{"compound": "Rb13Ag2P5", "space_group": "P63/mmc", "method": "r2SCAN+rVV10", "magnetic moment [μB/atom]": 0.00}